First-principles data

| Crystal | System | Method | Remark | Result |
|---|---|---|---|---|
| clean monoclinic HfO2(-111) surface | etch step PF3(g) → F (on 1 Hf) + PF2 (on 2 Hf and 1 O) (PF3 breaking its P-F bond), 1.31 nm² cell | ωB97M-V//r2SCAN+rVV10 | not checked against measurements; the path starts from an adduct; the saddle covers only a later part of the step; the saddle covers only part of the step | reverse activation barrier, Ea,rev 0.07 eV |
| Ga dangling-bond centre with two As and one O neighbours near the interface of Al2O3 and cation-terminated In0.5Ga0.5As(001) | 0.5 Å into the In0.5Ga0.5As from interface 2, the lower cation-terminated (001) face of In0.5Ga0.5As against Al2O3, total charge 0, reaction: Ga• + HCl → Ga-Cl + H | HSE06 hybrid DFT | one path at one site in one model; the dangling bond's spin starts on another atom; the released atom ends up bonded, not free; the products have a lower arrangement; not checked against measurements | reverse energy barrier 1.22 eV; reaction energy -1.09 eV |